DFT results

With DFT-r2SCAN, we obtain for an additional iron atom in the amorphous SiO2 matrix (mean over cells' lowest sites) (remark: not checked against measurements; a learned potential made the glass) a (+2/+1) level relative to the valence band maximum of 2.57 eV, a (+1/0) level relative to the valence band maximum of 3.52 eV and a (0/-1) level relative to the valence band maximum of 5.24 eV.

With rev-vdW-DF2//PBE0-D3(BJ), we obtain for the gas-phase reaction cyclo[CH(CH3)CH2CH2CH2CH2CH2] → cyclo[CH(CH3)CH2CH2CH2CHCH] + H2 (remark: not checked against measurements) a 298 K enthalpy of reaction of 110.5 kJ mol⁻¹.